Simulation summary

DFT-r2SCAN gives Ba2CeYTi2N6 (P-1) an incompressibility of 94 GPa.